| Compound | Symmetry | Method | Result |
|---|---|---|---|
| AgInGa4 | C2/m | DFT-r2SCAN | 4d-projected local density of states at the Fermi level per eV per silver atom 0.069; 5s-projected local density of states at the Fermi level per eV per indium atom 0.14; 5p-projected local density of states at the Fermi level per eV per indium atom 0.28; 4s-projected local density of states at the Fermi level per eV per gallium atom 0.11; 4p-projected local density of states at the Fermi level per eV per gallium atom 0.29 |
| Y-Au-Zn compound Y$_{4}$Au$_{2}$Zn | R$\bar{3}$m, rhombohedral | DFT-r2SCAN | 4d-projected local density of states at the Fermi level per eV per yttrium atom 0.72; 5d-projected local density of states at the Fermi level per eV per gold atom 0.077; 3d-projected local density of states at the Fermi level per eV per zinc atom 0.010 |
| ZrSc$_{3}$C$_{2}$Se$_{2}$ | P3m1, trigonal | DFT-r2SCAN | 3d-projected local density of states at the Fermi level per eV per scandium atom 0.49; 4d-projected local density of states at the Fermi level per eV per zirconium atom 0.65; 2p-projected local density of states at the Fermi level per eV per carbon atom 0.062; 4p-projected local density of states at the Fermi level per eV per selenium atom 0.054 |
| Ca-Ni-Cu-Sn compound Ca$_{2}$NiCuSn$_{4}$ | Amm2, orthorhombic | DFT-r2SCAN | 3d-projected local density of states at the Fermi level per eV per calcium atom 0.26; 3d-projected local density of states at the Fermi level per eV per nickel atom 0.44; 3d-projected local density of states at the Fermi level per eV per copper atom 0.12; 5s-projected local density of states at the Fermi level per eV per tin atom 0.048; 5p-projected local density of states at the Fermi level per eV per tin atom 0.34 |
| Ba-Sr-Ca-Cu compound BaSr$_{2}$CaCu | P4/mmm, tetragonal | DFT-r2SCAN | 5d-projected local density of states at the Fermi level per eV per barium atom 1.01; 4d-projected local density of states at the Fermi level per eV per strontium atom 0.68; 3d-projected local density of states at the Fermi level per eV per calcium atom 0.58; 3d-projected local density of states at the Fermi level per eV per copper atom 0.031 |
| Sr-Mg-Sn compound SrMgSn | Pnma, orthorhombic | DFT-r2SCAN | 4d-projected local density of states at the Fermi level per eV per strontium atom 0.024; 5s-projected local density of states at the Fermi level per eV per tin atom 0.001; 5p-projected local density of states at the Fermi level per eV per tin atom 0.018 |
| Y$_{10}$Si$_{3}$Se$_{7}$ | C2/m, monoclinic | DFT-r2SCAN | 4d-projected local density of states at the Fermi level per eV per yttrium atom 0.53; 3p-projected local density of states at the Fermi level per eV per silicon atom 0.14; 4p-projected local density of states at the Fermi level per eV per selenium atom 0.061 |
| Y2Mg3Pt4 | P21/c | DFT-r2SCAN | 4d-projected local density of states at the Fermi level per eV per yttrium atom 0.53; 5d-projected local density of states at the Fermi level per eV per platinum atom 0.14 |
| palladium titanium silicide (Pd$_{2}$TiSi) | Cmcm, orthorhombic | DFT-r2SCAN | 4d-projected local density of states at the Fermi level per eV per palladium atom 0.36; 3d-projected local density of states at the Fermi level per eV per titanium atom 1.65; 3p-projected local density of states at the Fermi level per eV per silicon atom 0.46 |
| Zr-Co-Au compound Zr$_{2}$CoAu | Amm2, orthorhombic | DFT-r2SCAN | 4d-projected local density of states at the Fermi level per eV per zirconium atom 0.48; 3d-projected local density of states at the Fermi level per eV per cobalt atom 0.17; 5d-projected local density of states at the Fermi level per eV per gold atom 0.047 |
| Ca-Pt-In compound Ca$_{3}$Pt$_{4}$In$_{7}$ | C2/m, monoclinic | DFT-r2SCAN | 3d-projected local density of states at the Fermi level per eV per calcium atom 0.30; 5d-projected local density of states at the Fermi level per eV per platinum atom 0.22; 5s-projected local density of states at the Fermi level per eV per indium atom 0.056; 5p-projected local density of states at the Fermi level per eV per indium atom 0.39 |
| NiHfBC | P4/nmm, tetragonal | DFT-r2SCAN | 5d-projected local density of states at the Fermi level per eV per hafnium atom 0.52; 3d-projected local density of states at the Fermi level per eV per nickel atom 0.83; 2p-projected local density of states at the Fermi level per eV per boron atom 0.24; 2p-projected local density of states at the Fermi level per eV per carbon atom 0.15 |
| Sc-Co-Ag compound Sc$_{5}$Co$_{4}$Ag | P4/mmm, tetragonal | DFT-r2SCAN | 3d-projected local density of states at the Fermi level per eV per scandium atom 0.34; 3d-projected local density of states at the Fermi level per eV per cobalt atom 0.13; 4d-projected local density of states at the Fermi level per eV per silver atom 0.037 |
| Mn-Ni-Ir compound Mn$_{2}$NiIr$_{9}$ | P4/mmm, tetragonal | DFT-r2SCAN | 3d-projected local density of states at the Fermi level per eV per manganese atom 0.60; 3d-projected local density of states at the Fermi level per eV per nickel atom 0.59; 5d-projected local density of states at the Fermi level per eV per iridium atom 0.91 |
| NiSi2 | Fm-3m | DFT-r2SCAN | 3d-projected local density of states at the Fermi level per eV per nickel atom 0.31; 3p-projected local density of states at the Fermi level per eV per silicon atom 0.097 |
| Sr2MnPt3As4 | P-4m2 | DFT-r2SCAN | 4d-projected local density of states at the Fermi level per eV per strontium atom 0.15; 3d-projected local density of states at the Fermi level per eV per manganese atom 0.32; 5d-projected local density of states at the Fermi level per eV per platinum atom 0.26; 4s-projected local density of states at the Fermi level per eV per arsenic atom 0.029; 4p-projected local density of states at the Fermi level per eV per arsenic atom 0.27 |